1. Mg2Ni6N (space group Fm-3m): DFT-r2SCAN ε_2 at 3 eV excluding the intraband (Drude) term 12, ε_2 at 5 eV excluding the intraband (Drude) term 6.8
2. RuSb (space group Pnma, orthorhombic): DFT-r2SCAN ε_2 at 3 eV excluding the intraband (Drude) term 13, ε_2 at 5 eV excluding the intraband (Drude) term 15
3. Sr5Ga2Sn5 (space group C2/m, monoclinic): DFT-r2SCAN ε_2 at 0.5 eV excluding the intraband (Drude) term 18, ε_2 at 0.75 eV excluding the intraband (Drude) term 16, ε_2 at 1 eV excluding the intraband (Drude) term 22, ε_2 at 1.25 eV excluding the intraband (Drude) term 19, ε_2 at 1.5 eV excluding the intraband (Drude) term 19, ε_2 at 2 eV excluding the intraband (Drude) term 17
4. Ti4W2Ge5 (space group Ibam, orthorhombic): DFT-r2SCAN ε_2 at 0.5 eV excluding the intraband (Drude) term 68, ε_2 at 0.75 eV excluding the intraband (Drude) term 51, ε_2 at 1 eV excluding the intraband (Drude) term 41, ε_2 at 1.25 eV excluding the intraband (Drude) term 31, ε_2 at 1.5 eV excluding the intraband (Drude) term 25, ε_2 at 2 eV excluding the intraband (Drude) term 20